Simulation summary

According to DFT-r2SCAN, KNO3 phase IV in Pnma has a m*_h,b of 10 m₀ and a hole effective mass along a of 13 m₀.
According to r2SCAN+U+rVV10, ScMnCsCl6 in P312 has a m* of holes parallel to the (001) plane of 8.5 m₀ and a m*_h,∥c of 22 m₀.
At the r2SCAN+rVV10 level, Sr2CdCl6 in P21/c shows a valence-band hole effective mass at an angle of 6° to the reciprocal axis c* of 1.9 m₀, a m*_h,b of 10 m₀ and a hole band mass in a direction inclined at 6° to [100] of 12 m₀.
According to r2SCAN+rVV10, C16H10BrFO in P-1 has an effective mass of holes at an angle of 3° to [101] of 4.2 m₀, an effective mass of holes at an angle of 3° to [110] of 27 m₀ and an effective mass of holes at an angle of 22° to [1−1−1] of 39 m₀.
At the r2SCAN+rVV10 level, TlRbS3 in P2_1 shows a hole effective mass along a of 0.60 m₀, a m*_h,b of 4.2 m₀ and an effective mass of holes along c* of 4.7 m₀.
At the DFT-r2SCAN level, Ni2RbSe3 in R-3m shows a m* of holes parallel to the (001) plane of 1.7 m₀ and a m*_h,∥c of 4.2 m₀.
At the r2SCAN+rVV10 level, C16H24N6O8 in P-1 shows an effective mass of holes at an angle of 6° to [1−10] of 7.8 m₀.
At the DFT-r2SCAN level, WNb2Ba4O12 in R3m shows a m* of holes parallel to the (001) plane of 4.1 m₀ and a m*_h,∥c of 12 m₀.
At the r2SCAN+rVV10 level, C28H32CdN2O4P2S4 in P-1 shows a hole band mass in a direction inclined at 13° to [100] of 16 m₀ and a m_h* (15° from b) of 21 m₀.
At the r2SCAN+rVV10 level, KNpSn2Cl8 in P-1 shows an effective hole mass along a direction tilted 22° from the normal to the b–c plane of 27 m₀ and an effective mass of holes at an angle of 20° to [110] of 34 m₀.
At the r2SCAN+rVV10 level, C7H16N6O3 in P-1 shows an effective mass of holes at an angle of 3° to [110] of 4.3 m₀ and an effective mass of holes at an angle of 9° to [101] of 18 m₀.
According to DFT-r2SCAN, Ba2AgCuS2F2 in P-4m2 has a m* of holes parallel to the (001) plane of 0.93 m₀.